Computed values

Ga4NP2As (R3m) by GGA-PBEsol -> mean atomic volume 18.5 Å^3/atom
tetragonal Sc2AlN3 (I4/mmm), 1.5 GPa by HSE06 -> mean atomic volume 10.4 Å^3/atom
AgSn (I41/amd) by r²SCAN -> mean atomic volume 21.7 Å^3/atom
cubic Ca2CuSi (Fm-3m) by HSE06 -> mean atomic volume 22.7 Å^3/atom
rhombohedral Ti2Ge5C7 (R3m), +1.2% isotropic strain within the (0001) plane by r²SCAN -> mean atomic volume 12.5 Å^3/atom
rhombohedral WRu3Si4 (R3) by PET-MAD-S 1.6 (machine-learned potential) -> mean atomic volume 13.4 Å^3/atom
orthorhombic Al5P3As2 (Imm2) by PET-OMAD-S (machine-learned potential) -> mean atomic volume 21.4 Å^3/atom
V4InGaC2 (P-6m2) by r²SCAN -> mean atomic volume 12.5 Å^3/atom
tetragonal GaAlP2 (P-4m2), +1% isotropic strain within the (001) plane by r²SCAN -> mean atomic volume 20.6 Å^3/atom
NbAg3Au (Cm) by PET-OMat-S (machine-learned potential) -> mean atomic volume 17.8 Å^3/atom
Au3Ag3Sn2 (P-6m2) by HSE06 -> mean atomic volume 19.0 Å^3/atom
tetragonal BeInAlSe4 (I-4) by HSE06 -> mean atomic volume 24.2 Å^3/atom
orthorhombic SrPdPt2O6 (Cmmm) by optB88-vdW -> mean atomic volume 12.6 Å^3/atom
tetragonal LaGeS (P4/nmm) by PET-MAD-S 1.6 (machine-learned potential) -> mean atomic volume 24.2 Å^3/atom
NbW4Mo (C2/m), +3% uniaxial strain along [010] by HISS -> mean atomic volume 16.1 Å^3/atom
cubic PtMg2 (Fm-3m) by MS-PBEl -> mean atomic volume 20.5 Å^3/atom